Calculated properties

amorphous In-Zn-O with In:Zn = 1:3, O atom (bonded to 5 Zn; 2.83 Å from the defect) at an O vacancy holding one H (charge -1; as H on metal; the missing O was bonded to 1 In and 3 Zn; nearest metals Zn at 1.9 Å, Zn at 2.0 Å, Zn at 2.1 Å, In at 2.1 Å and Zn at 3.0 Å)
functional: HSE06 on r2SCAN geometries
remark: such values missed their lab check; a learned potential made the glass; it may ionize in a larger cell; metals trap two of the electrons, and in HSE06 such forms are almost never as stable as charge +1
¹⁷O quadrupolar coupling constant C_Q: -3.20 MHz

amorphous In-Ga-Zn-O (In:Ga:Zn = 1:3:2), O atom (bonded to 1 In, 1 Ga and 1 Zn; 2.63 Å from the defect) at an O vacancy holding one H (charge +1; as H on metal; the missing O was bonded to 1 In, 1 Ga and 2 Zn; nearest metals Ga at 1.7 Å, Zn at 2.1 Å, Zn at 2.3 Å, In at 2.8 Å and Ga at 3.5 Å)
functional: LAK on r2SCAN geometries
remark: such values missed their lab check; a learned potential made the glass
¹⁷O quadrupolar coupling constant C_Q: 5.03 MHz

non-crystalline InGaZnO$_{4}$ formed by cooling at 3 kelvin per picosecond, O atom (bonded to 1 In and 2 Ga; 3.63 Å from the defect) at interstitial H (charge -1; as H on metal; nearest metals Zn at 1.6 Å, Zn at 1.8 Å, Ga at 2.8 Å, Ga at 3.0 Å and In at 3.1 Å)
functional: r2SCAN
remark: such values missed their lab check; a learned potential made the glass; usually not the lowest form at this charge
¹⁷O quadrupolar coupling constant C_Q: 5.44 MHz
electric field gradient asymmetry parameter: 0.42

amorphous In-Ga-Zn oxide (In:Ga:Zn = 2:1:1), O atom (bonded to 2 In and 1 Ga at 1.80 to 2.21 Å), defect-free, quenched sample 5
functional: HSE06 on r2SCAN geometries
remark: such values missed their lab check; a learned potential made the glass
¹⁷O quadrupolar coupling constant C_Q: 5.39 MHz

amorphous In-Ga-Zn oxide (In:Ga:Zn = 1:3:6), O atom (bonded to 2 In, 1 Ga and 1 Zn; 2.57 Å from the defect) at an O vacancy holding one H (charge +1; as H on metal; the missing O was bonded to 2 In, 1 Ga and 1 Zn; nearest metals In at 1.8 Å, Zn at 2.2 Å, Ga at 2.2 Å, In at 2.5 Å and Zn at 3.4 Å)
functional: r2SCAN
remark: such values missed their lab check; a learned potential made the glass; includes a lasting rearrangement of the glass
¹⁷O quadrupolar coupling constant C_Q: -2.77 MHz
electric field gradient asymmetry parameter: 0.49

amorphous In-Ga-Zn-O (In:Ga:Zn = 2:1:2), O atom (bonded to 1 In and 3 Zn; 3.06 Å from the defect) at an O vacancy (charge +2; the missing O was bonded to 2 In and 2 Zn; nearest metals Zn at 1.8 Å, In at 2.3 Å, Zn at 2.9 Å, In at 2.9 Å and Zn at 3.2 Å)
functional: LAK on r2SCAN geometries
remark: such values missed their lab check; a learned potential made the glass
¹⁷O quadrupolar coupling constant C_Q: -2.67 MHz

amorphous In-Ga-Zn-O (In:Ga:Zn = 2:2:1), O atom (bonded to 3 In and 1 Ga; 3.98 Å from the defect) at interstitial H (charge -1; as a hydroxyl; nearest metals Ga at 2.3 Å, In at 2.6 Å, In at 2.7 Å, Ga at 2.7 Å and In at 2.9 Å)
functional: r2SCAN
remark: such values missed their lab check; a learned potential made the glass; the structure isn't a minimum in HSE06; metals trap two of the electrons, and in HSE06 such forms are almost never as stable as charge +1
¹⁷O quadrupolar coupling constant C_Q: 2.98 MHz
electric field gradient asymmetry parameter: 0.75

amorphous In-Ga-Zn-O (In:Ga:Zn = 5:1:6), O atom (bonded to 1 In, 1 Ga and 1 Zn; 2.92 Å from the defect) at an O vacancy holding two H (charge +2; as one H on metal and a hydroxyl; the missing O was bonded to 2 In and 1 Ga; nearest metals Ga at 1.7 Å, In at 2.1 Å, Zn at 3.2 Å, In at 3.3 Å and Zn at 3.4 Å)
functional: HSE06 on r2SCAN geometries
remark: such values missed their lab check; a learned potential made the glass
¹⁷O quadrupolar coupling constant C_Q: 4.59 MHz

amorphous Ga2O3, O atom (bonded to 3 Ga; 3.18 Å from the defect) at an O vacancy (charge 0; the missing O was bonded to 3 Ga; nearest metals Ga at 1.5 Å, Ga at 1.7 Å, Ga at 2.0 Å, Ga at 2.8 Å and Ga at 3.1 Å)
functional: HSE06 on r2SCAN geometries
remark: such values missed their lab check; a learned potential made the glass
¹⁷O quadrupolar coupling constant C_Q: 4.99 MHz

amorphous In-Zn oxide (In:Zn = 5:1), O atom (bonded to 3 In; 3.26 Å from the defect) at interstitial H (charge -1; as H on metal; nearest metals In at 1.9 Å, In at 1.9 Å, In at 2.1 Å, In at 3.0 Å and In at 3.2 Å)
functional: LAK on r2SCAN geometries
remark: such values missed their lab check; a learned potential made the glass; usually not the lowest form at this charge
¹⁷O quadrupolar coupling constant C_Q: 4.75 MHz

amorphous In-Ga-Zn oxide (In:Ga:Zn = 1:1:4), O atom (bonded to 1 Ga and 3 Zn at 1.85 to 2.05 Å), defect-free, quenched sample 1
functional: HSE06 on r2SCAN geometries
remark: such values missed their lab check; a learned potential made the glass
¹⁷O quadrupolar coupling constant C_Q: -2.49 MHz

amorphous In-Ga-Zn oxide (In:Ga:Zn = 4:2:3), O atom (bonded to 2 In and 2 Zn; 2.53 Å from the defect) at an O vacancy holding one H (charge -1; as H on metal; the missing O was bonded to 3 In; nearest metals In at 1.4 Å, In at 2.1 Å, In at 2.3 Å, Zn at 2.9 Å and Zn at 3.3 Å)
functional: LAK on r2SCAN geometries
remark: such values missed their lab check; a learned potential made the glass; it may ionize in a larger cell; metals trap two of the electrons, and in HSE06 such forms are almost never as stable as charge +1
¹⁷O quadrupolar coupling constant C_Q: 2.44 MHz

amorphous In-Ga-Zn-O (In:Ga:Zn = 5:1:3), O atom (bonded to 3 In and 1 Zn; 3.74 Å from the defect) at interstitial H (charge +1; as a hydroxyl; nearest metals In at 2.5 Å, In at 2.7 Å, Zn at 2.8 Å, In at 2.9 Å and In at 3.0 Å)
functional: LAK on r2SCAN geometries
remark: such values missed their lab check; a learned potential made the glass
¹⁷O quadrupolar coupling constant C_Q: -1.72 MHz

amorphous In-Ga-Zn oxide (In:Ga:Zn = 3:1:2), O atom (bonded to 3 In and 1 Zn at 2.11 to 2.56 Å), defect-free, quenched sample 4
functional: LAK on r2SCAN geometries
remark: such values missed their lab check; a learned potential made the glass
¹⁷O quadrupolar coupling constant C_Q: 3.60 MHz

amorphous In-Ga-Zn oxide (In:Ga:Zn = 10:1:1), O atom (bonded to 3 In and 1 Zn; 3.54 Å from the defect) at interstitial H (charge +1; as a hydroxyl; nearest metals In at 2.5 Å, In at 2.7 Å, Ga at 2.7 Å, In at 2.8 Å and In at 2.9 Å)
functional: HSE06 on r2SCAN geometries
remark: such values missed their lab check; a learned potential made the glass; includes a lasting rearrangement of the glass
¹⁷O quadrupolar coupling constant C_Q: -2.28 MHz

amorphous Ga-Zn-O with Ga:Zn = 2:1, O atom (bonded to 3 Ga; 2.80 Å from the defect) at interstitial H (charge -1; as H on metal; nearest metals Ga at 1.6 Å, Ga at 2.1 Å, Ga at 2.9 Å, Zn at 3.1 Å and Zn at 3.2 Å)
functional: HSE06 on r2SCAN geometries
remark: such values missed their lab check; a learned potential made the glass; usually not the lowest form at this charge; includes a lasting rearrangement of the glass
¹⁷O quadrupolar coupling constant C_Q: 5.34 MHz

amorphous In-Zn-O with In:Zn = 1:5, O atom (bonded to 1 In and 3 Zn; 3.07 Å from the defect) at interstitial H (charge +1; as a hydroxyl; nearest metals Zn at 2.4 Å, Zn at 2.4 Å, Zn at 2.6 Å, Zn at 2.7 Å and Zn at 2.7 Å)
functional: LAK on r2SCAN geometries
remark: such values missed their lab check; a learned potential made the glass
¹⁷O quadrupolar coupling constant C_Q: -1.24 MHz

amorphous In-Ga oxide (In:Ga = 3:1), O atom (bonded to 4 In; 1.68 Å from the defect) at interstitial H (charge -1; as a hydroxyl; nearest metals In at 2.7 Å, In at 2.7 Å, In at 2.7 Å, In at 2.8 Å and In at 2.9 Å)
functional: LAK on r2SCAN geometries
remark: such values missed their lab check; a learned potential made the glass; it may ionize in a larger cell; metals trap two of the electrons, and in HSE06 such forms are almost never as stable as charge +1
¹⁷O quadrupolar coupling constant C_Q: 2.65 MHz

amorphous In-Ga-O with In:Ga = 1:2, O atom (bonded to 3 Ga; 2.74 Å from the defect) at an O vacancy (charge 0; the missing O was bonded to 2 In and 2 Ga; nearest metals Ga at 1.5 Å, In at 1.9 Å, In at 2.3 Å, Ga at 2.5 Å and Ga at 3.4 Å)
functional: LAK on r2SCAN geometries
remark: such values missed their lab check; a learned potential made the glass
¹⁷O quadrupolar coupling constant C_Q: 4.32 MHz

In$_{2}$O$_{3}$ with an amorphous structure, O atom (bonded to 4 In; 3.34 Å from the defect) at an O vacancy (charge 0; the missing O was bonded to 3 In; nearest metals In at 1.8 Å, In at 1.8 Å, In at 2.5 Å, In at 3.4 Å and In at 3.7 Å)
functional: r2SCAN
remark: such values missed their lab check; a learned potential made the glass
¹⁷O quadrupolar coupling constant C_Q: -1.88 MHz
electric field gradient asymmetry parameter: 0.26

amorphous Ga-Zn-O with Ga:Zn = 5:1, O atom (bonded to 3 Ga at 1.83 to 1.91 Å), undefected host, quenched structure no. 2
functional: LAK on r2SCAN geometries
remark: such values missed their lab check; a learned potential made the glass
¹⁷O quadrupolar coupling constant C_Q: 5.31 MHz